Within GGA-PBEsol, ZnMgSi (Pmmn) (2/2 superlattice) is found to have a theoretical band gap of 0.00 eV.
3R-GaAgO₂ was studied in r2SCAN+D3(BJ), where its theoretical band gap equals 1.13 eV. Experiment gives GaAgO2 (R-3m) a band gap of 2.38 eV (α, delafossite).